Simulation summary

## HfNbO₈Ti₂ (space group Cmm2), uniaxially strained by +2% along [100]
DFT (PBE) results
magnetic moment: 0.06 μ_B/atom

## MnFe3 (space group P4/mmm), -1% biaxial strain in the (110) plane
DFT-LDA results
magnetic moment: 1.78 μ_B/atom